crystal  space group  experiment  method  result
Sc4RuCu  I422  -  DFT (PBE)  density ρ 4.77 g/cm³; E_hull (compound itself excluded from the hull) 53 meV atom⁻¹; energy of cohesion 4.75 eV per atom; N(E_F) 1.53 per eV per atom
LiCa2AuP2  Pnma  -  r2SCAN meta-GGA  density ρ 4.77 g/cm³; E_hull (compound itself excluded from the hull) 33 meV atom⁻¹; energy of cohesion 3.73 eV per atom
Pt₄CuGaGe  P4/mmm  -  r2SCAN meta-GGA  density ρ 15.52 g/cm³; E_hull (compound itself excluded from the hull) -1 meV atom⁻¹; energy of cohesion 5.24 eV per atom; N(E_F) 0.24 per eV per atom
BaSiTeO₆  P312  -  r2SCAN meta-GGA  density ρ 5.14 g/cm³; E_hull (compound itself excluded from the hull) 18 meV atom⁻¹; energy of cohesion 5.18 eV per atom
K₂YSbSe₄  P2/m  -  r2SCAN+rVV10  density ρ 4.37 g/cm³; energy of cohesion 3.90 eV per atom
BiTeBr  P3m1  density = 6.65 g/cm³ (experimental density)  r2SCAN+D4  density ρ 6.48 g/cm³; E_hull (compound itself excluded from the hull) -38 meV atom⁻¹
MoAl₁₁  P3̄1m  -  r2SCAN meta-GGA  density ρ 3.48 g/cm³; E_hull (compound itself excluded from the hull) 68 meV atom⁻¹; energy of cohesion 3.83 eV per atom; N(E_F) 0.37 per eV per atom
Ba4MoO4(PO4)2  P-3m1  -  r2SCAN meta-GGA  density ρ 5.03 g/cm³; E_hull (compound itself excluded from the hull) 49 meV atom⁻¹; energy of cohesion 5.85 eV per atom
zinc-blende CdS  -  density = 4.83 g/cm³ (cubic, 298 K); CdS (P63mc): cohesive energy = 2.84 eV per atom (heats of formation)  r2SCAN meta-GGA  density ρ 4.73 g/cm³; E_hull (compound itself excluded from the hull) -414 meV atom⁻¹; energy of cohesion 2.82 eV per atom
MgBe₂Cl₆  C2  -  r2SCAN+rVV10  density ρ 2.24 g/cm³; E_hull (compound itself excluded from the hull) 41 meV atom⁻¹; energy of cohesion 3.78 eV per atom
InP3  R-3m  -  r2SCAN+rVV10  density ρ 4.30 g/cm³; E_hull (compound itself excluded from the hull) 24 meV atom⁻¹; energy of cohesion 3.47 eV per atom; N(E_F) 0.10 per eV per atom
ZrGeTe  P4/nmm  density = 7.66 g/cm³ (tetragonal, X-ray density)  r2SCAN+D4  density ρ 6.98 g/cm³; E_hull (compound itself excluded from the hull) -55 meV atom⁻¹; N(E_F) 0.19 per eV per atom
Cs₃LaI₄Br₂  P2₁/c  -  r2SCAN+rVV10  density ρ 4.00 g/cm³; E_hull (compound itself excluded from the hull) 55 meV atom⁻¹; energy of cohesion 3.40 eV per atom
Li₄Zn₃O₅  C2  -  r2SCAN meta-GGA  density ρ 4.20 g/cm³; E_hull (compound itself excluded from the hull) 38 meV atom⁻¹; energy of cohesion 3.86 eV per atom
CaCu₄Zn  P6̄m2  -  r2SCAN meta-GGA  density ρ 6.56 g/cm³; energy of cohesion 3.34 eV per atom; N(E_F) 0.40 per eV per atom
UCoC2  P4/nmm  -  r2SCAN meta-GGA  density ρ 12.07 g/cm³; E_hull (compound itself excluded from the hull) 29 meV atom⁻¹; energy of cohesion 6.52 eV per atom; N(E_F) 0.58 per eV per atom